DFT results

tetragonal ZnYGe2 in I4/mmm, tetragonal
functional: r2SCAN meta-GGA
reflectance (450 nm): 49 %
reflectance (550 nm): 45 %
reflectance (633 nm): 50 %
reflectance (650 nm): 53 %

Hf2BTe in R-3m
functional: r2SCAN meta-GGA
reflectance (450 nm): 39 %
reflectance (550 nm): 35 %
reflectance (633 nm): 42 %
reflectance (650 nm): 43 %

cubic Rh2Eu in Fd-3m, cubic
functional: r2SCAN meta-GGA
reflectance (450 nm): 55 %
reflectance (550 nm): 66 %
reflectance (633 nm): 69 %
reflectance (650 nm): 69 %

Y2AgGa3 in P63/mmc
functional: r2SCAN meta-GGA
reflectance (450 nm): 49 %
reflectance (550 nm): 49 %
reflectance (633 nm): 54 %
reflectance (650 nm): 55 %

tetragonal Rh5Ti4Mg in P4/mmm, tetragonal
functional: r2SCAN meta-GGA
reflectance (450 nm): 48 %
reflectance (550 nm): 44 %
reflectance (633 nm): 45 %
reflectance (650 nm): 45 %

cubic CuS (cupric sulfide) in F-43m, cubic
functional: r2SCAN meta-GGA
reflectance (450 nm): 21 %
reflectance (550 nm): 82 %
reflectance (633 nm): 88 %
reflectance (650 nm): 88 %

orthorhombic PtNi2 in Cmcm, orthorhombic
functional: r2SCAN meta-GGA
reflectance (450 nm): 69 %
reflectance (550 nm): 69 %
reflectance (633 nm): 71 %
reflectance (650 nm): 71 %

TaPtCuZn in F-43m
functional: r2SCAN meta-GGA
reflectance (450 nm): 47 %
reflectance (550 nm): 59 %
reflectance (633 nm): 53 %
reflectance (650 nm): 53 %

YCu3 in Pmmn
functional: r2SCAN meta-GGA
reflectance (450 nm): 50 %
reflectance (550 nm): 63 %
reflectance (633 nm): 71 %
reflectance (650 nm): 72 %

rhombohedral Pd6Ba2SiAs in R-3m, rhombohedral
functional: r2SCAN meta-GGA
reflectance (450 nm): 47 %
reflectance (550 nm): 47 %
reflectance (633 nm): 44 %
reflectance (650 nm): 43 %

tetragonal Al2AgLaSi in I4mm, tetragonal
functional: r2SCAN meta-GGA
reflectance (450 nm): 57 %
reflectance (550 nm): 52 %
reflectance (633 nm): 55 %
reflectance (650 nm): 56 %

Y3AlGe3 in Cmcm
functional: r2SCAN meta-GGA
reflectance (450 nm): 47 %
reflectance (550 nm): 46 %
reflectance (633 nm): 51 %
reflectance (650 nm): 52 %